Simulation summary

r²SCAN run on Se1 Si1 Th1 (P2_1/m) finished: density = 7.82 g/cm³, cohesive energy = 5.73 eV/atom, states at Fermi level = 0.077 per eV per atom [measured: Se1 Si1 Th1 (tetragonal, P4/nmm): density = 7.96 g/cm³ (directly measured density)]
r²SCAN run on Bi5 Lu3 O12 (I-43m) finished: density = 9.09 g/cm³, energy above competing phases = 6 meV/atom, cohesive energy = 5.17 eV/atom
r²SCAN run on Ge3 Si1 (P3m1) finished: density = 4.62 g/cm³, energy above competing phases = 25 meV/atom, cohesive energy = 4.05 eV/atom
r²SCAN run on HgAl4 (Pmmn) finished: density = 5.73 g/cm³, energy above competing phases = 48 meV/atom, cohesive energy = 2.92 eV/atom, states at Fermi level = 0.37 per eV per atom
r²SCAN+rVV10 run on wurtzite copper(I) iodide finished: density = 5.91 g/cm³, cohesive energy = 2.96 eV/atom [measured: CuI (F-43m): cohesive energy = 2.702 eV per atom (298 K); CuI (marshite, F-43m): density = 5.62 g/cm³ (298 K)]
r²SCAN+rVV10 run on Al2 Ga1 Sb3 (Cc) finished: density = 4.67 g/cm³, energy above competing phases = 3 meV/atom, cohesive energy = 3.36 eV/atom
r²SCAN run on SrNb2O4 (Pbcm), no spin finished: density = 5.95 g/cm³, cohesive energy = 6.59 eV/atom
r²SCAN run on bismuth tungstate (Bi2WO6) (C2) finished: density = 9.12 g/cm³, energy above competing phases = 15 meV/atom, cohesive energy = 5.12 eV/atom [measured: Bi2WO6 (Pca21): density = 9.5 g/cm³]
r²SCAN+rVV10 run on Cu2HgSiTe4 (Pnma) finished: density = 6.50 g/cm³, energy above competing phases = 32 meV/atom, cohesive energy = 3.08 eV/atom [measured: Cu2HgSiTe4 (stannite, I-42m): density = 6.551 g/cm³ (300 K, X-ray)]
r²SCAN run on O7 Pa2 Ra2 (Imma) finished: density = 8.40 g/cm³, energy above competing phases = -183 meV/atom, cohesive energy = 6.86 eV/atom
r²SCAN run on Rb2ThTi2O7 (I4/mmm) finished: density = 5.98 g/cm³, energy above competing phases = 53 meV/atom, cohesive energy = 6.23 eV/atom
r²SCAN+U run on Al3 O6 V1 (C2) finished: density = 3.84 g/cm³, energy above competing phases = 29 meV/atom